| Formula | Symmetry | Functional | Result |
|---|---|---|---|
| MgAg4Zn2Ga2 | C2/m | r2SCAN meta-GGA | elastic constant (C46) -3.9 GPa |
| MgS2O7 | P-1 | r2SCAN meta-GGA | elastic constant (C11) 91.4 GPa; elastic constant (C12) 24.1 GPa; elastic constant (C13) 23.7 GPa; elastic constant (C22) 70.3 GPa; elastic constant (C23) 33.8 GPa; elastic constant (C33) 62.6 GPa |
| TiCl4 | P21/c | r2SCAN+rVV10 | elastic constant (C46) -0.5 GPa |
| PNF2 | Cmc21 | r2SCAN+rVV10 | elastic constant (C44) 13.8 GPa; elastic constant (C55) 2.6 GPa; elastic constant (C66) 2.6 GPa |
| Y4Co2Ga5 | P2/m | r2SCAN meta-GGA | elastic constant (C11) 126 GPa; elastic constant (C12) 62.5 GPa; elastic constant (C13) 47.3 GPa; elastic constant (C22) 78.7 GPa; elastic constant (C23) 66.4 GPa; elastic constant (C33) 125 GPa |
| Cu2MnCr3S8 | Pmna | r2SCAN meta-GGA | elastic constant (C44) 43.0 GPa; elastic constant (C55) 43.2 GPa; elastic constant (C66) 39.0 GPa |
| C8H5N5 | P-1 | r2SCAN+rVV10 | elastic constant (C45) 2.1 GPa; elastic constant (C46) -1.9 GPa; elastic constant (C56) -0.5 GPa |
| ScMnCo | Imma | r2SCAN meta-GGA | elastic constant (C11) 172 GPa; elastic constant (C12) 33.4 GPa; elastic constant (C13) 80.6 GPa; elastic constant (C22) 211 GPa; elastic constant (C23) 95.9 GPa; elastic constant (C33) 160 GPa |